Computed values

According to DD-PBE0 on HSE06 geometries, B on Ga's site next to a vacancy of Ga in wurtzite GaN (P63mc) (charge -1, spin 1, about C1 symmetry, nucleus: Ga with 4 N at 1.92 to 1.99 Å, 3.62 Å from the atom with the most spin) (remark: the isotropic part lacks core polarization) has an isotropic hf interaction constant a of ⁶⁹Ga of -51.3 MHz and a Ga-69 dipolar hyperfine constant A<sub>dip</sub> (A∥ = A<sub>iso</sub> + 2A_dip) of 0.51 MHz.